Simulation summary

- amorphous InGaZnO4, nearest metal to an H on metal at interstitial H (charge -1): HSE06 on r²SCAN geometries (remark: such values missed their lab check, which had only other elements; a learned potential made the glass; some sites include a lasting rearrangement of the glass; most sites probably have a lower form) size of the quadrupole coupling C_Q of ¹¹⁵In (mean over 16 sites where that is In) 233 MHz, size of the quadrupole coupling C_Q of ¹¹⁵In (lowest of 16 sites where that is In) 118 MHz, size of the quadrupole coupling C_Q of ¹¹⁵In (highest of 16 sites where that is In) 441 MHz, scatter (1σ) of the size of the quadrupole coupling C_Q of ¹¹⁵In (over 16 sites where that is In) 91 MHz, size of the quadrupole coupling C_Q of ¹¹⁵In (mean over the 8 sites where it's bonded to 4 O and 1 H) 257 MHz, size of the quadrupole coupling C_Q of ¹¹⁵In (mean over the 8 sites where it's bonded to 5 O and 1 H) 209 MHz